Simulation summary

Ti₃WO₈ (space group C2/m) by GGA-PBEsol (remark: doubtful: the run may have ended in a false, metastable or unconverged electronic or spin state) => spin polarization around the Fermi energy 11.16 %, highest spin moment of any atom 0.145 μB
InCo₂Sb (space group P2₁) by GGA-PBE => spin polarization around the Fermi energy -48.19 %, highest spin moment of any atom 0.831 μB
SnVSe₄, sheet, uniaxial strain ε_yy = -2%, y in-plane and ⊥ shortest lattice vector by r²SCAN (remark: doubtful) => spin polarization around the Fermi energy 64.35 %, highest spin moment of any atom 1.311 μB
post-perovskite IrCaO₃, pressurized to 12 GPa by GGA-PBEsol => spin polarization around the Fermi energy -7.97 %
Ag₃Co₃Fe₂ (space group P4mm), +1.5% [001] uniaxial strain, lateral dimensions fixed by GGA-PBE (remark: doubtful) => spin polarization around the Fermi energy -51.31 %
VAlO₂Se₂ (space group P6̄m2), pressurized to 6 GPa by LDA+U (remark: doubtful) => spin polarization around the Fermi energy -22.73 %
NiO (space group Fm3̄m), (001) biaxial strain, ε = +1.2% by WC (remark: not the ground state) => spin polarization around the Fermi energy -3.05 %
Ru₂CaSrO₆ (space group P4/mmm), pressurized to 4 GPa by GGA-PBEsol => spin polarization around the Fermi energy 9.25 %
InCuCo₂ (space group P3m1) by GGA-PBEsol (remark: doubtful) => spin polarization around the Fermi energy -50.84 %
Pd₆FeMn (space group Fm3̄m), (001) biaxial strain, ε = +1.5% by GGA-PBEsol (remark: doubtful) => spin polarization around the Fermi energy -24.67 %
Co₂Ta (space group Fd3̄m) by GGA-PBEsol => spin polarization around the Fermi energy -20.52 %, highest spin moment of any atom 0.267 μB
Mn₂MgSrO₅ (space group Pmmm) by GGA-PBEsol (remark: not the ground state; doubtful) => spin polarization around the Fermi energy 19.76 %
Nd₂O₂Se (space group P3̄m1), (0001) biaxial strain, ε = -2% by GGA-PBEsol => spin polarization around the Fermi energy 100 %, highest spin moment of any atom 3.010 μB
Bi₄Mn₂CaSr (space group P4mm) by LAK (remark: not the ground state) => spin polarization around the Fermi energy -22.84 %, highest spin moment of any atom 4.208 μB
SnV₃S₈, sheet by optB86b-vdW => spin polarization around the Fermi energy 55.84 %, highest spin moment of any atom 0.939 μB
A15 GaV₃ by GGA-PBE (remark: doubtful) => spin polarization around the Fermi energy -4.55 %, highest spin moment of any atom 0.185 μB